First-principles data

Mg8Pd (space group I4/mmm) was studied in r2SCAN, where its resistivity × MFP, worst axis equals 16.2 ×10⁻¹⁶ Ω m².
K2CaInSb2 (space group Ibam) was studied in r²SCAN+rVV10, where its resistivity × MFP, worst axis equals 518 ×10⁻¹⁶ Ω m².